## amorphous In-Ga-Zn oxide (In:Ga:Zn = 1:2:1), O atom (bonded to 1 In and 2 Ga; 3.23 Å from the defect) at an O vacancy (charge 0; the missing O was bonded to 1 In, 1 Ga and 1 Zn; nearest metals Ga at 1.7 Å, Zn at 1.7 Å, In at 2.9 Å, Ga at 3.1 Å and Ga at 3.2 Å)
LAK on r²SCAN geometries results
remark: such values missed their lab check; a learned potential made the glass; includes a lasting rearrangement of the glass
NQCC C_Q for ¹⁷O: 6.30 MHz

## a free-standing (001) film of 6 cation layers cut from antipolar orthorhombic (Pbca) HfO2, indexed on a 10.0 × 5.2 × 5.0 Å cell, bare, doped with 2 N for O and 1 O vacancy per 52 Å² cell, dopants in the outermost cation layer
LDA on r²SCAN+rVV10 geometries results
remark: not checked against measurements
solution energy with NH3 consumed and H2O released: 2.028 eV per N
E_vac offset change vs. undoped film (dopant-side face − far face): -0.96 eV

## the reaction CH2C(CH2)NCCH2* → CH2CNCCH2* + CH2* on Co/Si-terminated CoSi2(110)
RPBE//rev-vdW-DF2 results
activation energy (Ea) relative to the adsorbed reactant state: 1.42 eV

## a single Pt adatom at a B step (with a triangular microfacet) of Mg(0001)
transition-state theory on r²SCAN+rVV10 results
remark: this method missed its lab check on barriers; the adatom is metastable, as it's lower once it enters or rearranges the surface
jump rate per path over the step edge to the lower terrace at 25 °C: 0.26 s⁻¹
jump rate per path over the step edge to the lower terrace at 100 °C: 97 s⁻¹
jump rate per path over the step edge to the lower terrace at 250 °C: 82000 s⁻¹
jump rate per path over the step edge to the lower terrace at 400 °C: 3.5e+06 s⁻¹